DFT results

amorphous indium gallium zinc oxide with an atomic ratio of In:Ga:Zn = 3:1:2, random O atom, defect-free | r2SCAN with half a core hole (remark: such values missed their lab check; a learned potential made the glass) | O K-edge XAS centroid (528–548 eV, 1 eV broadening, calibrated to the measured ZnO peak, averaged over 56 sites) 538.66 eV | spectral centre of mass of the O K-edge absorption (528 to 548 eV, 1 eV smearing, calibrated using the measured peak of ZnO, minimum among 56 sites) 538.25 eV | center of gravity of the O K-edge absorption spectrum between 528 and 548 eV (broadened by 1 eV, calibrated against the measured peak of ZnO, highest of 56 sites) 539.39 eV | 1-sigma spread of the intensity-weighted mean energy of the O K-edge absorption over 56 sites 0.27 eV | centre of gravity of the oxygen K-edge absorption spectrum in the range 528–548 eV (broadened by 1 eV, calibrated to the experimental ZnO peak), mean for the 3 sites with 2 In and 1 Ga nearest neighbours 538.61 eV | mean O K-edge centroid energy for O bonded to 2 In, 1 Ga and 1 Zn (4 sites, 528–548 eV window, 1 eV broadening, calibrated against the experimental ZnO peak) 538.73 eV